OFR2 gives ilmenite CdSnO3 (space group R-3) a volume of 13 Å³/atom.